Ag2NpI6 (#146) | r2SCAN+rVV10 | magnetization M: 0.00 Bohr magnetons per atom
CrPuO3 (#62) | r2SCAN meta-GGA | magnetization M: 0.00 Bohr magnetons per atom
FePdCl5 (C2/c) | r2SCAN+U+rVV10 | magnetization M: 0.00 Bohr magnetons per atom
FeB2O4 (P-1) | r2SCAN+U | magnetization M: 0.00 Bohr magnetons per atom
pyrite-type MnSe2 (Pa-3) | r2SCAN meta-GGA | magnetization M: 0.00 Bohr magnetons per atom; vs measured: MnSe2 (P-3m1): saturation moment per atom = 1.3 μB (monolayer, film, approximate, MBE-grown on GaSe-seeded GaAs)
Gd2SiO5 (#15) | r2SCAN meta-GGA | magnetization M: 0.00 Bohr magnetons per atom
MgNi2O3(O2) (Cmcm) | r2SCAN+U | magnetization M: 0.00 Bohr magnetons per atom
Sr2FePtO6 (#14) | r2SCAN+U | magnetization M: 0.60 Bohr magnetons per atom
ScPu2Br6 (#12) | r2SCAN+rVV10 | magnetization M: 1.44 Bohr magnetons per atom
CeSnOSe2 (#129) | r2SCAN+rVV10 | magnetization M: 0.12 Bohr magnetons per atom
Ba2CaOsO6 (Fm-3m) | r2SCAN meta-GGA | magnetization M: 0.20 Bohr magnetons per atom
Sr2CuO2Br2 (I4/mmm) | r2SCAN+rVV10 | magnetization M: 0.00 Bohr magnetons per atom
Y6Al2O (#225) | r2SCAN meta-GGA | magnetization M: 0.00 Bohr magnetons per atom
CoP (Pnma) | r2SCAN meta-GGA | magnetization M: 0.14 Bohr magnetons per atom
kotoite-type Co3(BO3)2 | r2SCAN+U | magnetization M: 0.27 Bohr magnetons per atom
CrF4 (#15) | r2SCAN+U+rVV10 | magnetization M: 0.00 Bohr magnetons per atom
MnVSbO6 (Pbcn) | r2SCAN+U | magnetization M: 0.56 Bohr magnetons per atom
ScUS4 (#12) | r2SCAN+rVV10 | magnetization M: 0.00 Bohr magnetons per atom
CrO(PO4) (#85) | r2SCAN+U+rVV10 | magnetization M: 0.14 Bohr magnetons per atom
K2NiF4-type Sr2CoO4 | r2SCAN meta-GGA | magnetization M: 0.29 Bohr magnetons per atom
Ti2V2O7 (#12) | r2SCAN+U | magnetization M: 0.00 Bohr magnetons per atom
Ba2Ag2NiO2Se2 (#139) | r2SCAN meta-GGA | magnetization M: 0.00 Bohr magnetons per atom
CaPd3V4O12 (R-3) | r2SCAN+U | magnetization M: 0.20 Bohr magnetons per atom
CuMnCrO4 (Imma) | r2SCAN+U | magnetization M: 0.86 Bohr magnetons per atom
GeV2O6 (P-1) | r2SCAN meta-GGA | magnetization M: 0.22 Bohr magnetons per atom
CrNbSe5 (#11) | r2SCAN+rVV10 | magnetization M: 0.41 Bohr magnetons per atom
MgGa2V3O8 (C2/m) | r2SCAN+U | magnetization M: 0.00 Bohr magnetons per atom
Ti3V2O9 (#15) | r2SCAN+U | magnetization M: 0.00 Bohr magnetons per atom
CaCuO2 (#65) | r2SCAN meta-GGA | magnetization M: 0.00 Bohr magnetons per atom
TiCrC2 (P63/mmc) | r2SCAN meta-GGA | magnetization M: 0.00 Bohr magnetons per atom
CaLaNi2 (R3m) | r2SCAN+rVV10 | magnetization M: 0.00 Bohr magnetons per atom
Sr3Mn2WO9 (#164) | r2SCAN meta-GGA | magnetization M: 0.53 Bohr magnetons per atom